First-principles data

rock-salt lead telluride, Pb vacancy (V$_{Pb}$), at the allowed chemical potentials that minimize its formation energy | r2SCAN+rVV10 with HSE06 band edges (remark: further charges may be stable) | ΔE$_f$(q = +4) with the Fermi energy at the VBM: 1.39 eV | ΔE$_f$(q = +3) with the Fermi energy at the VBM: 1.12 eV | ΔE$_f$(q = +2) with the Fermi energy at the VBM: 0.89 eV | ΔE$_f$(q = +1) with the Fermi energy at the VBM: 1.48 eV | ΔE$_f$(q = -2) with the Fermi energy at the VBM: 1.22 eV